Calculated properties

Compound; Symmetry; System; Functional; Energy of formation [eV]
BaSi; Pnma; neutral Si vacancy, 32-atom cell, Si-rich; r²SCAN+SOC; 1.67